Calculated properties

According to PET-OMat-S (machine-learned potential), MnFe2Cd (space group P4/mmm) (remark: without LO-TO splitting) has a highest zone-center phonon of 253 cm-1.